At the DFT-r2SCAN level, the (110) surface of TiNb2Mo [F-43m] (slab: large) shows an E$_{ad}$ of F using r²SCAN of -2.286 eV. At the DFT-r2SCAN level, the GaCo$_{10}$B$_3$(111) surface [Fm$\bar{3}$m] shows an E$_{ad}$ of F using r²SCAN of -1.043 eV. According to DFT-r2SCAN, the InZr$_3$N(130) surface [Cmcm] has an E$_{ad}$ of F using r²SCAN of -2.797 eV. According to DFT-r2SCAN, the ReTiHf(121) surface [Imma] has an E$_{ad}$ of F using r²SCAN of -3.16 eV. At the DFT-r2SCAN level, the TiHfSb(001) surface [I4/mmm] (slab: large) shows an E$_{ad}$ of F using r²SCAN of -2.325 eV. According to DFT-r2SCAN, the Ti$_2$HfN$_2$(103) surface [Immm] has an E$_{ad}$ of F using r²SCAN of -2.376 eV. According to DFT-r2SCAN, HoCu11Si [C2/m] has an E$_{ad}$ of F using r²SCAN of -2.076 eV. At the DFT-r2SCAN level, the Ti$_6$As$_2$O(001) surface [C2/m] (slab: large) shows an E$_{ad}$ of F using r²SCAN of -3.108 eV.